Simulation summary

HSE06-D3(BJ)//r²SCAN+rVV10 with a ωB97M-V cluster correction run on non-crystalline SiO₂ bearing 4.1 fluorine atoms per nm², etch step (*O)2SiF2 + HF(g) + HF(g) → (*O)SiF3 + *OH + HF(g) (HF breaking the Si-O back bond, with a second HF as the proton's relay), Si site, starting coordination 2 F (1.56, 1.58 Å) + 2 O (1.60, 1.61 Å), rupture of the 1.61 Å bond, lateral cell area 1.45 nm² (remark: r2SCAN+rVV10 missed its lab check on barriers; a lower adsorbed state, with the proton already passed, may exist; one patch of a glass that a learned potential made; one site of one small amorphous model; the surface is metastable, as it has a lower form) finished: activation energy from the adsorbed state = 0.80 eV, largest forward energy span between any two states of the reaction profile, including desorption = 0.80 eV
scalar-relativistic CCSD(T) run on two-atom system of uncharged Pd and Hg in free space, lowest-lying state found, measured from the free-atom dissociation limit (remark: not checked against measurements) finished: V(r = 1.5 Å) = 35.70 eV, V(r = 1.6 Å) = 22.89 eV, V(r = 1.8 Å) = 8.735 eV, V(r = 2 Å) = 2.710 eV, V(r = 2.2 Å) = 0.325 eV, V(r = 2.4 Å) = -0.480 eV
LAK on r²SCAN geometries run on amorphous InGaZnO4 of low density (5.53 g/cm³), Zn atom (bonded to 4 O at 1.91 to 2.03 Å), defect-free, quenched sample 7 (remark: such values missed their lab check; a learned potential made the glass; the sign means little, as η is near 1) finished: ⁶⁷Zn quadrupolar coupling constant C_Q = 22.0 MHz
r²SCAN+rVV10 run on SiH3(NMe2) adsorbed on hydroxylated monoclinic HfO2(001), with 7.6 bridging OH per nm², molecular adsorption, coverage 0.95 nm⁻² (remark: partly dissociated, with a bond stretched by over 18%) finished: shortest N(adsorbate)-Hf(surface) bond length = 2.32 Å, shortest Si(adsorbate)-O(surface) bond length = 1.73 Å, largest Δr(Si–N) upon adsorption = 0.311 Å, largest Δr(Si–H) upon adsorption = 0.070 Å, largest Δr(C–N) upon adsorption = 0.028 Å
rev-vdW-DF2 run on the reaction C2H4* → 2 CH2* on Ru(10-15) (remark: not checked against measurements) finished: reaction energy at infinite separation of the adsorbed species = 0.13 eV
transition-state theory on HSE06-D3(BJ)//r²SCAN+rVV10 run on amorphous Al₂O₃ surface with an OH density of 7.2 nm⁻², reaction O-H* + Mo(NtBu)2(NMe2)2 → O-Mo(NtBu)2(NMe2)* + HNMe2 (Mo(NtBu)2(NMe2)2 = bis(tert-butylimido)bis(dimethylamido)molybdenum) at a full inhibitor layer of (dimethylamino)trimethylsilane (bound by SiMe3(NMe2) + H* → SiC3H9* + C2H7N; 2.7 per nm²), less one molecule per cell,, 1.11 nm² supercell, gas pressure 10 Pa (remark: not checked against measurements; a surface atom is drawn up, over an unknown barrier; from a constrained structure, not a true saddle; one patch of a glass that a learned potential made; the slab has a lower form; the true top may be higher; with estimated vibrations) finished: base-10 logarithm of the reverse rate coefficient in s⁻¹ at 250 °C = 8.4
ωB97X-D3(BJ) run on gas-phase reaction HfCpCl3 + SiF(OSiH3)3 → HfCpCl2F + SiCl(OSiH3)3, second reactant: a molecular model of a fluoride; surface modeled: silica finished: length of the newly formed Hf–F bond in the first product = 1.91 Å, Hf–F Mayer bond order in the first product (new bond) = 1.02, Hirshfeld charge of Hf in the first product = 0.64 e, distance between the newly bonded Si and Cl atoms in the second product = 2.06 Å, Mayer bond index for the Si-Cl bond formed in the second product = 1.12, Hirshfeld atomic charge of silicon at the reaction centre in the second product = 0.57 e
ωB97M(2)//PBE0-D3(BJ) run on gas-phase reaction SnCl3(NHiPr) → SnCl3 + NHiPr (remark: not checked against measurements) finished: bond strength as the dissociation enthalpy at T = 298 K = 290.2 kJ mol⁻¹
harmonic transition-state theory on RPBE//rev-vdW-DF2 run on the reaction SiCH3* → CH3* + Si* on Mo(110) precovered with 12.5 C per nm², 1.12 nm² cell (remark: the surface itself rearranges; the layer rearranges into a lower form than its reference; an adsorbed state may be short-lived; the layer has a lower arrangement that the search missed; the barrier may be too high, as the path starts above the reactants' lowest state; counts from the reactant's rearranged layer; the top may be too high, as its layer is in a higher form than the reactant's; may include a further rebuilding of the surface; the barrier may be too low, as DFT didn't follow the whole path) finished: log10 of the reverse rate coefficient in s⁻¹ per surface site at 300 °C, for unit coverages of the reacting species = -10.0
PBEsol on r²SCAN+rVV10 geometries run on (001)-oriented freestanding β-Ga₂O₃ (C2/m) film 6 cation layers thick, 12.2 × 3.0 × 5.8 Å cell setting, 2×1 lateral supercell, uptake of 1 H₂O per 37 Å² of each surface (remark: not checked against measurements) finished: energy relative to the bulk β (C2/m) phase and free H2O at 0 K = 97.3 meV per cation
rev-vdW-DF2 run on reaction Al(CH3CH(CH2)CH3)2(Cp)* → Al(CH3CH(CH2)CH3)2* + (Cp)* on Al-terminated RuAl(100) (remark: this method puts whole depositions too far uphill) finished: reaction energy at infinite separation of the adsorbed species = 0.06 eV
one-shot HSE06 on r²SCAN+rVV10 orbitals and geometries run on a free-standing (001) film of 6 cation layers cut from polar orthorhombic (Pca21) HfO2, polar axis c, 1×2 cell, with 2 × (OH⁻ added on the positive face and H⁺ added on the negative face), doped with 1 La for Hf and 1 interstitial H per 52 Å² cell, dopants in the outermost cation layer at the polarization's negative face (remark: not checked against measurements) finished: dopant formation energy with H₂O and hexagonal La₂O₃ as sources and monoclinic HfO₂ as sink = -2.183 eV per La